[PET-OMAD-S (machine-learned potential)] Zn2SSe [P-4m2]: bulk modulus B0 = 69 GPa
[GFN1-xTB (tight binding)] AlGa3P3Sb [Pmm2]: bulk modulus B0 = 68 GPa